interstitial H in amorphous In-Ga-Zn oxide (In:Ga:Zn = 5:1:6), 162-atom sample no. 4 | r2SCAN (remark: a learned potential made the glass; not checked against measurements) | ⟨E⟩ over all O sites minus E of the most stable configuration found, charge state +1 0.60 eV | site-to-site energy standard deviation over all O sites, charge +1 0.31 eV
gas-phase DEA pathway of Ru(CO)(PH3) with Ru(CO)⁻ as the ionic fragment and PH3 as the neutral fragment | ωB97M-V//ωB97X-D3(BJ) (remark: not checked against measurements; unsure, as CCSD(T) disagrees; a ground state's spin is unsure) | thermochemical threshold at 0 K 0.31 eV
low-density amorphous structure of InGaZnO4 at 4.75 grams per cubic centimetre, O atom (bonded to 1 In and 2 Ga; to 1 In, 2 Ga and 1 Zn without the defect; 2.89 Å from the defect) at an O vacancy (charge +2; the missing O was bonded to 2 Ga and 1 Zn; nearest metals Ga at 2.5 Å, Ga at 2.9 Å, Zn at 3.0 Å, Ga at 3.6 Å and In at 3.8 Å) | HSE06 on r2SCAN geometries (remark: such values missed their lab check; a learned potential made the glass) | nuclear quadrupole coupling constant C_Q of ¹⁷O -3.90 MHz
Al2O3 (amorphous, 7.2 surface OH per nm²), N atom (bonded to 2 C and Si, and to Al of the surface) of intact adsorbed trimethyl(pyrrolidino)silane, surface coverage 0.90 nm⁻² | HSE06 ΔSCF on r2SCAN+rVV10 geometries (remark: its lab check passed, but had no case like this; one small patch, and a learned potential made the glass; the surface is metastable, as it has a lower form; a bond of the surface opens) | N 1s core-level binding energy (CLBE, from the surface's pre-adsorption vacuum level, aligned to one measured peak) 404.83 eV
gallium nitride, vacancy-H pair (V_N–H_i), charge 0, Cs symmetry, local vibrational mode: the highest of 3, an asymmetric Ga-H-Ga stretch | r2SCAN (remark: rough, as the stretch pulls hard on its neighbours) | Δω_harm (H→D at the defect) -511.6 cm-1 | harmonic isotopic frequency ratio ω_H/ωD (D substituted for the H atom of the defect) 1.401
I⁻ + SiHF⁺ ion-pair channel of gas-phase SiHFI under electron impact | PBE0-D3(BJ)//ωB97X-D3(BJ) (remark: not checked against measurements) | thermochemical threshold at 0 K 8.50 eV
clean Ru(0001), tricarbonyl(trimethylenemethane)ruthenium adsorbed on a full inhibitor layer of ethanethiol (bound by EtSH → C2H5S* + ½ H2; 6.3 per nm²), 1.57 nm² surface unit cell | r2SCAN+rVV10 (remark: not checked against measurements) | molecular E_ads, negative for exothermic adsorption -0.43 eV
C54-TiSi2(111) surface step SiH2Cl2(a) → SiHCl2(a) + H(a) (Si-terminated, 3.7 N(CH3)2/nm² preadsorbed), 1.36 nm² surface supercell | RPBE//rev-vdW-DF2 (remark: the layer rearranges into a higher form than its reference, and a lower one may exist) | reverse barrier height, Eb,rev, from products at infinite separation on the surface 1.05 eV | ETS relative to the gas-phase reactant 1.62 eV
reaction Ru(s) + O2(g) → RuO2(s) | rev-vdW-DF2 (remark: not checked against measurements) | ΔE_rxn (electronic) -3.52 eV | thermodynamic driving force as ΔG of reaction at 200 °C, each gas at 1 bar -2.56 eV | thermodynamic driving force as ΔG of reaction at 300 °C, each gas at 1 bar -2.37 eV | thermodynamic driving force as ΔG of reaction at 400 °C, each gas at 1 bar -2.18 eV
the gas-phase dissociation IrCp(CO)(PMe3) → Ir(CO)(PMe3) + Cp | PBE0-D3(BJ)//ωB97X-D3(BJ) (remark: not checked against measurements) | D_0 3.98 eV
Cl⁻ + SnCl2(NH2)⁺ ion-pair channel of gas-phase SnCl3(NH2) under electron impact | PBE0-D3(BJ)//ωB97X-D3(BJ) (remark: not checked against measurements) | thermochemical threshold at 0 K 8.04 eV
reaction Ge(O)H(g) → GeO(g) + H(g) | PBE0-D3(BJ)//ωB97X-D3(BJ) (remark: not checked against measurements) | D_0 0.74 eV